DFT results

formula, symmetry, functional, MLIP-predicted c-axis CTE at 300 K [ppm/°C]
cubic Ru2ZrSc, No. 225, "a learned potential, quasi-harmonic to first order, on a structure that the potential relaxed and DFT didn't", 7.1